GaZnCuTi (space group Pmmm); r2SCAN meta-GGA; calculated band gap E_g: 0.00 eV